r2SCAN+rVV10 gives K2BiPuS4 (P2/m) an electrons per atom (filled shells, K 3p) of 6.0, a band centre from the valence band top (filled shells, K 3p) of -14.03 eV, an electrons per atom (filled shells, Bi 6s) of 2.0, a band centre from the valence band top (filled shells, Bi 6s) of -10.39 eV, an electrons per atom (filled shells, Bi 6p) of 2.1 and an electrons per atom (filled shells, Pu 6d) of 2.0.
r²SCAN gives Zr8C3ON3 (R-3m, rhombohedral) an electrons per atom (filled shells, Zr 4d) of 2.6, a band centre from the Fermi level (filled shells, Zr 4d) of -3.55 eV, an electrons per atom (filled shells, C 2p) of 3.3, a band centre from the Fermi level (filled shells, C 2p) of -3.52 eV, an electrons per atom (filled shells, O 2p) of 4.8 and a band centre from the Fermi level (filled shells, O 2p) of -7.71 eV.
r²SCAN gives BaAu4Ga2Al (R-3m) an electrons per atom (filled shells, Ba 5p) of 6.0, a band centre from the Fermi level (filled shells, Ba 5p) of -13.77 eV, an electrons per atom (filled shells, Au 5d) of 9.6, a band centre from the Fermi level (filled shells, Au 5d) of -5.14 eV, an electrons per atom (filled shells, Ga 4s) of 1.5 and a band centre from the Fermi level (filled shells, Ga 4s) of -6.08 eV.
r2SCAN+rVV10 gives Ra3Ti2S7 (I4/mmm) an electrons per atom (filled shells, Ti 3d) of 2.6, an electrons per atom (filled shells, S 3p) of 5.0 and a band centre from the valence band top (filled shells, S 3p) of -2.22 eV.
r²SCAN gives KGdMo2O8 (P-1) an electrons per atom (filled shells, K 3p) of 6.0, a band centre from the valence band top (filled shells, K 3p) of -10.38 eV, an electrons per atom (filled shells, Gd 5d) of 1.1, a band centre from the valence band top (filled shells, Gd 5d) of -2.95 eV, an electrons per atom (filled shells, Gd 4f) of 7.1 and a band centre from the valence band top (filled shells, Gd 4f) of -2.41 eV.
r²SCAN predicts that Ti8InSb2 (C2/m, monoclinic) has an electrons per atom (filled shells, Ti 3d) of 3.0, a band centre from the Fermi level (filled shells, Ti 3d) of -1.32 eV, an electrons per atom (filled shells, In 5s) of 1.2, a band centre from the Fermi level (filled shells, In 5s) of -6.35 eV, an electrons per atom (filled shells, In 5p) of 2.8 and a band centre from the Fermi level (filled shells, In 5p) of -2.44 eV.
r²SCAN predicts that Au4GeBi2 (P21/m, monoclinic) has an electrons per atom (filled shells, Au 5d) of 9.7, a band centre from the Fermi level (filled shells, Au 5d) of -4.58 eV, an electrons per atom (filled shells, Ge 4s) of 1.7, a band centre from the Fermi level (filled shells, Ge 4s) of -8.54 eV, an electrons per atom (filled shells, Ge 4p) of 2.8 and a band centre from the Fermi level (filled shells, Ge 4p) of -3.53 eV.
r²SCAN gives CaCuScSe3 (Cmcm) an electrons per atom (filled shells, Cu 3d) of 9.7, a band centre from the valence band top (filled shells, Cu 3d) of -2.30 eV, an electrons per atom (filled shells, Sc 3d) of 1.7, an electrons per atom (filled shells, Se 4p) of 5.0 and a band centre from the valence band top (filled shells, Se 4p) of -3.16 eV.
r2SCAN+rVV10 gives C20H20CuF6N4P (I-4) an electrons per atom (filled shells, N 2p) of 3.2, a band centre from the valence band top (filled shells, N 2p) of -5.41 eV, an electrons per atom (filled shells, H 1s) of 0.6, a band centre from the valence band top (filled shells, H 1s) of -6.81 eV, an electrons per atom (filled shells, Cu 3d) of 9.6 and a band centre from the valence band top (filled shells, Cu 3d) of -0.68 eV.
r2SCAN+rVV10 predicts that CsTl2U3S8 (Cm, monoclinic) has an electrons per atom (filled shells, U 5f) of 2.8, a band centre from the valence band top (filled shells, U 5f) of -1.05 eV, an electrons per atom (filled shells, S 3p) of 4.5 and a band centre from the valence band top (filled shells, S 3p) of -2.66 eV.
r²SCAN gives LaIr6Ge6 (P6/mmm, hexagonal) an electrons per atom (filled shells, La 5d) of 2.5, a band centre from the Fermi level (filled shells, La 5d) of -3.70 eV, an electrons per atom (filled shells, La 4f) of 0.2, a band centre from the Fermi level (filled shells, La 4f) of -2.36 eV, an electrons per atom (filled shells, Ir 5d) of 8.1 and a band centre from the Fermi level (filled shells, Ir 5d) of -3.19 eV.
r²SCAN gives Y6Mg23As (Fm-3m, cubic) an electrons per atom (filled shells, Y 4d) of 2.6, a band centre from the Fermi level (filled shells, Y 4d) of -1.39 eV, an electrons per atom (filled shells, As 4s) of 1.5, a band centre from the Fermi level (filled shells, As 4s) of -11.15 eV, an electrons per atom (filled shells, As 4p) of 4.0 and a band centre from the Fermi level (filled shells, As 4p) of -3.15 eV.
r²SCAN gives La2MnIr3As4 (P-4m2, tetragonal) an electrons per atom (filled shells, La 5d) of 2.2, a band centre from the Fermi level (filled shells, La 5d) of -2.93 eV, an electrons per atom (filled shells, La 4f) of 0.2, a band centre from the Fermi level (filled shells, La 4f) of -1.85 eV, an electrons per atom (filled shells, Mn 3d) of 5.5 and a band centre from the Fermi level (filled shells, Mn 3d) of -3.26 eV.
r²SCAN gives La3NiZn2 (Pnma, orthorhombic) an electrons per atom (filled shells, La 5d) of 2.6, a band centre from the Fermi level (filled shells, La 5d) of -1.57 eV, an electrons per atom (filled shells, La 4f) of 0.2, a band centre from the Fermi level (filled shells, La 4f) of -1.14 eV, an electrons per atom (filled shells, Ni 3d) of 8.9 and a band centre from the Fermi level (filled shells, Ni 3d) of -1.89 eV.
r2SCAN+rVV10 predicts that C8H8Br2 (P21/c, monoclinic) has an electrons per atom (filled shells, C 2p) of 3.1, an electrons per atom (filled shells, H 1s) of 0.7, a band centre from the valence band top (filled shells, H 1s) of -5.07 eV, an electrons per atom (filled shells, Br 4p) of 5.1 and a band centre from the valence band top (filled shells, Br 4p) of -2.25 eV.
r2SCAN+rVV10 predicts that C30H22Cl2N2O4Pt (P-1) has an electrons per atom (filled shells, N 2p) of 3.9, a band centre from the valence band top (filled shells, N 2p) of -7.12 eV, an electrons per atom (filled shells, H 1s) of 0.6, a band centre from the valence band top (filled shells, H 1s) of -6.36 eV, an electrons per atom (filled shells, Pt 5d) of 8.6 and a band centre from the valence band top (filled shells, Pt 5d) of -1.51 eV.
r²SCAN gives SrPtAgGa2 (P4/nmm, tetragonal) an electrons per atom (filled shells, Pt 5d) of 9.1, a band centre from the Fermi level (filled shells, Pt 5d) of -3.51 eV, an electrons per atom (filled shells, Ag 4d) of 9.8, a band centre from the Fermi level (filled shells, Ag 4d) of -5.15 eV, an electrons per atom (filled shells, Ga 4s) of 1.4 and a band centre from the Fermi level (filled shells, Ga 4s) of -6.41 eV.
r²SCAN predicts that Ba2Au7Bi (P-4m2, tetragonal) has an electrons per atom (filled shells, Ba 5p) of 6.0, a band centre from the Fermi level (filled shells, Ba 5p) of -13.69 eV, an electrons per atom (filled shells, Au 5d) of 9.8, a band centre from the Fermi level (filled shells, Au 5d) of -4.18 eV, an electrons per atom (filled shells, Bi 6s) of 1.9 and a band centre from the Fermi level (filled shells, Bi 6s) of -11.04 eV.
r2SCAN+U gives NiMnTaO6 (P42nm) an electrons per atom (filled shells, O 2p) of 4.9 and a band centre from the Fermi level (filled shells, O 2p) of -3.08 eV.
r²SCAN gives YCu3Ga2 (P63/mmc, hexagonal) an electrons per atom (filled shells, Ga 4p) of 2.7 and a band centre from the Fermi level (filled shells, Ga 4p) of -2.91 eV.
r²SCAN gives Ba2Mg4ZnGa3 (P-4m2, tetragonal) an electrons per atom (filled shells, Ga 4p) of 3.5 and a band centre from the Fermi level (filled shells, Ga 4p) of -1.40 eV.
r²SCAN gives NaGeSbO5 (Pna21, orthorhombic) an electrons per atom (filled shells, Sb 5p) of 1.1, a band centre from the valence band top (filled shells, Sb 5p) of -4.46 eV, an electrons per atom (filled shells, O 2p) of 5.1 and a band centre from the valence band top (filled shells, O 2p) of -2.04 eV.
r2SCAN+rVV10 gives PdSe2S4Br2 (P-1, triclinic) an electrons per atom (filled shells, Pd 4d) of 8.9, a band centre from the valence band top (filled shells, Pd 4d) of -2.23 eV, an electrons per atom (filled shells, Se 4p) of 3.8, an electrons per atom (filled shells, S 3p) of 4.1, an electrons per atom (filled shells, Br 4p) of 5.4 and a band centre from the valence band top (filled shells, Br 4p) of -2.01 eV.
r²SCAN predicts that Sn4O(PO4)2 (P-1) has an electrons per atom (filled shells, Sn 5s) of 1.6, a band centre from the valence band top (filled shells, Sn 5s) of -4.02 eV, an electrons per atom (filled shells, Sn 5p) of 1.2, a band centre from the valence band top (filled shells, Sn 5p) of -3.39 eV, an electrons per atom (filled shells, P 3p) of 1.1 and a band centre from the valence band top (filled shells, P 3p) of -6.17 eV.